optB88-vdW//rev-vdW-DF2 predicts that HCOOH* dissociation to CHOH* + O* on F/Mo(110) with 10.7 F atoms/nm² (surface cell area 1.12 nm²) (remark: the same calculation in rev-vdW-DF2 missed its lab check on clean surfaces' barriers; the layer has a lower arrangement that the search missed; the layer rearranges into a higher form than its reference, and a lower one may exist; the barrier may be far too high, as the top wasn't joined to the reactant; any barrier to entering the layer is left out; no saddle, as the path falls straight to the products) has an apparent activation energy along the proposed path, relative to the reactant in the gas phase of -0.98 eV.